Computed values

[r2SCAN+rVV10] SrMg3ZnTe5 in #198: density = 4.41 g/cm³, cohesive energy = 3.22 eV/atom
[r2SCAN+rVV10] Cr22ReO68(PO4) in #6: density = 3.18 g/cm³, energy above competing phases = 65 meV/atom, cohesive energy = 4.77 eV/atom
[r2SCAN] Sc2Zr7N10 in #166: density = 6.25 g/cm³, cohesive energy = 6.91 eV/atom, states at Fermi level = 0.198 per eV per atom
[r2SCAN] Ti6Ta3Pb4C6Sb2 in #12: density = 9.03 g/cm³, energy above competing phases = 34 meV/atom, cohesive energy = 6.08 eV/atom, states at Fermi level = 0.23 per eV per atom
[r2SCAN] Cu2AlO4 in Fd-3m: density = 5.35 g/cm³, energy above competing phases = 110 meV/atom, cohesive energy = 4.77 eV/atom, states at Fermi level = 0.54 per eV per atom
[r2SCAN] LiZr2O2N in #164: density = 5.80 g/cm³, energy above competing phases = 69 meV/atom, cohesive energy = 6.45 eV/atom, states at Fermi level = 0.21 per eV per atom
[r2SCAN] Pd5S2 in C2/c: density = 9.28 g/cm³, energy above competing phases = 59 meV/atom, cohesive energy = 4.01 eV/atom, states at Fermi level = 0.54 per eV per atom
[PBEsol] YZrCo2 in #38: density = 7.13 g/cm³, energy above competing phases = 85 meV/atom, states at Fermi level = 0.74 per eV per atom